DFT-HSE06 gives Ba6ZnSn3Nb2O18 (I4/mmm) (carriers: holes) (remark: or more) a largest principal hole effective mass (HSE06) of 50 m0.